Simulation summary

crystal & symmetry & system & theory & calculated band-gap energy [eV] & observed \\
\hline
NbMoSeTe$_3$ & P3m1 & +3% equibiaxial strain in (0001), other strain components zero & rVV10 & 0.00 & - \\
Be$_2$STe & I$\bar{4}$2d & under biaxial strain of +2.4% in the (001) plane & GGA-PBEsol & 1.81 & - \\
ZrSe$_5$ & Cmcm & ε_[001] = -2.4%, uniaxial & r²SCAN+D3(BJ)-ATM & 0.00 & - \\
B1 burnt lime & - & ε_[110] = +1.6%, uniaxial & TPSSh & 4.65 & unstrained CaO (rocksalt, Fm-3m): band gap = 6.9 eV \\
HfSe$_2$IBr & C2 & - & evGW0@r²SCAN & 2.79 & - \\
In$_4$GaP$_2$Sb$_3$ & R3m & - & N12 & 0.00 & - \\
Sc$_2$NbPt$_6$Ni$_3$ & C2/m & - & r²SCAN+rVV10 & 0.00 & - \\
La$_2$Ag$_2$O$_5$ & C2/m & 2 GPa & HSE12s & 0.00 & - \\